Computed values

Ge (space group I4/mmm, tetragonal), (110) face, 12.2 Å film, hydrogen-capped by LDA => film thickness t between the outermost non-hydrogen atom centers 11.06 Å, closest contact distance among atoms other than hydrogen 2.413 Å